DFT results

compound, symmetry, case, theory, remark, a_iso(¹¹⁹Sn) [MHz], ¹¹⁹Sn dipolar hyperfine coupling T (A∥ = a_iso + 2T) [MHz]
tetragonal rutile SnO₂, -, "Au(Sn) defect, charge 0, spin 1/2, about C2h symmetry, nucleus: Sn with 6 O at 2.02 to 2.07 Å, 3.75 Å from the atom with the most spin, mean of 2 alike", PBEsol on HSE06 geometries, the isotropic part lacks core polarization, -54.8, -6.58
Si, -, "Sn(Si)–Au(Si) pair, charge +1, spin 1, about C3v symmetry, nucleus: Sn with 3 Si at 2.54 Å and 1 Au at 2.70 Å, part of the defect, 2.7 Å from the atom with the most spin", HSE06, "the ground state is unsure; rough, as it's sensitive to the k-mesh; the isotropic part lacks core polarization", 57.9, 4.72
monoclinic HfO2, P21/c, "C on O's site next to Sn on Hf's site, charge +1, spin 1/2, on the O site with 3 Hf at a mean 2.08 Å, about C1 symmetry, nucleus: Sn with 5 O at 2.06 to 2.19 Å and 1 C at 2.14 Å, part of the defect, 2.14 Å from the atom with the most spin", DD-PBE0 on HSE06 geometries, this charge is never the stable one; the isotropic part lacks core polarization, 722, 9.19
bixbyite In₂O₃, "Ia3̄, No. 206", "Sn(In)–N(O) pair, charge +1, spin 1/2, on the In site with 6 O at a mean 2.18 Å, about C1 symmetry, nucleus: Sn with 5 O at 2.07 to 2.11 Å and 1 N at 2.12 Å, part of the defect, 2.12 Å from the atom with the most spin", HSE06, the isotropic part lacks core polarization, 348, 8.15